We ran DFT (r2SCAN) on intermetallic Mn2RhZn (space group F-43m) and found that its interband ε2 (3 eV) is 19 and its interband ε2 (5 eV) is 6.0.
We ran r2SCAN+rVV10 on NaCa2Cl5 (space group Cmcm) and found that its electron mass (along a) is 0.46 m_e, its electron mass (along b) is 0.48 m_e and its electron mass (along c) is 0.52 m_e.